With rev-vdW-DF2, we obtain for a neutral Te vacancy in NbWS₃Te (P3m1, no. 156) (under +0.8% of biaxial strain in the (0001) plane (on the ordered crystal's own axes), 24-atom cell) (remark: doubtful) a D(E) averaged from about 0.4 eV below to about 0.4 eV above EF of 0.454 states/eV per atom.

Calculations on a neutral Fe-on-Co antisite (6-fold site) in Fe3Co3O8 (R-3m) (28-atom cell) with PBEsol yield a D(E) averaged from about 0.4 eV below to about 0.4 eV above EF of 0.764 states/eV per atom, a spin polarization near the Fermi level of -87.99 %, a total magnetic moment per cell of 19 μB and a largest single-site spin moment (m_max) of 2.224 μB.

With RPBE, we obtain for a neutral Si-on-Pb antisite (next to 1 Si) in a sheet of Pb₃SiC₂ (24-atom cell) a D(E) averaged from about 0.4 eV below to about 0.4 eV above EF of 0.351 states/eV per atom.

Calculations on substitutional Pd on the Ni site in platinum nickel silicide (PtNiSi) (Imm2, no. 44) (under +3% of biaxial strain in the (110) plane, 1 in 8) with PBEsol yield a D(E) averaged from about 0.4 eV below to about 0.4 eV above EF of 0.423 states/eV per atom.